First-principles data

| formula | space group | case | functional | remark | result |
|---|---|---|---|---|---|
| Ge2MoO6 | Pbcn | - | r2SCAN | - | formation energy -1.86 eV per atom |
| Bi$_{14}$Fe$_{12}$MoO$_{42}$ | C2, No. 5 | - | r²SCAN+rVV10 | - | volume 13.4 Å³ per atom |
| Mn$_{2}$NF$_{3}$ | F$\bar{4}$3m, No. 216 | - | r²SCAN+U+rVV10 | - | bulk elastic modulus 62 GPa |
| ScZr$_{3}$N$_{5}$ | Pbam, No. 55 | - | r2SCAN | - | calculated smallest direct band-gap energy E$_{g}$,dir 0.63 eV |
| dihafnium silicide (Hf$_{2}$Si) | I4/mcm, No. 140 | (103) facet | r2SCAN | - | γ$_{surf}$ 2.50 J/m² |
| NbSe4 | P4/mcc | - | r²SCAN+DMFT at 600 K with a fixed double counting | - | magnetic-ion contribution to the states at the poorer edge of the DMFT gap (0 if there is no gap or a wide band sets it) 0.00 % |
| GeSiN$_{2}$S | R$\bar{3}$m, No. 166 | - | r²SCAN+rVV10 | - | formation energy -0.49 eV per atom |
| MgMnTa$_{2}$Se$_{6}$ | P1, No. 1 | - | r²SCAN+rVV10 | the magnetic order is undecided | highest magnetic moment on any atom 4.22 Bohr magnetons; net magnetization 0.11 T; magnitude of the spin polarisation P at the Fermi energy 11 %; magnetic energy difference ΔE = E$_{other}$ − E$_{FM}$ (lowest-energy other order) -32 meV per magnetic atom |